[r²SCAN+U] Mn2 O5 P1 [C2/c]: formation energy = -2.30 eV per atom
[r²SCAN+rVV10] Ag2Be2SnS5 [P21]: volume = 20.0 Å³ per atom
[r²SCAN+rVV10] Cs8O(N3)3(SeO4)F [P1], (100) surface (remark: perhaps lowered by a distortion): surface energy = 0.24 J/m²
[r²SCAN+rVV10] Ag1 Cu1 Pt1 S2 [Pmm2]: volume = 17.5 Å³ per atom
[r2SCAN] Hf1 Zn3 [I4/mmm]: bulk modulus = 113 GPa
[r2SCAN] N1 Y3 [P63/mcm]: largest atomic moment = 0.14 μB, magnetisation = 0.20 T, size of the spin polarisation at Fermi level = 44 %
[r2SCAN] Al2 Ca1 Hf1 O6 [Pbcn]: calculated least direct gap = 5.41 eV
[r2SCAN] Al1 Tc1 Ti2 [Fm-3m]: formation energy = -0.52 eV per atom